First-principles data

Task: estimate the HSE06 result for a vacancy on the O site in a-Ti33.33O66.67 (at.%) (mean over sites) (remark: this method missed its lab check; a learned potential made the glass; only 1 of 12 sites gave a value).
Answer: vertical trap level above the valence band edge for q = +2 → +1 4.21 eV, vertical trap depth below the conduction band edge for q = +2 → +1 0.06 eV, vertical trap level above the valence band edge for q = -1 → 0 2.96 eV and vertical trap depth below the conduction band edge for q = -1 → 0 1.23 eV

Task: estimate the r²SCAN result for a-Si0.95Sr0.05O1.593N0.238 (remark: a learned potential made the glass).
Answer: formation energy -2.632 eV/atom

Q: What does r²SCAN give for amorphous W40Ni30B10P20 alloy (at.%) (remark: a learned potential made the glass)?
A: The Kubo-Greenwood resistivity at room temperature is 196 micro-ohm cm.

Q: What does r2SCAN+rVV10 give for a-Al0.54La0.46O1.091N0.273 (remark: a learned potential made the glass)?
A: The ρ is 4.922 g/cm3, the Young's modulus (Y) is 100.517 GPa, the average cation coordination number is 5.312, the average bond distance is 2.223 Å and the formation energy is -3.024 eV/atom.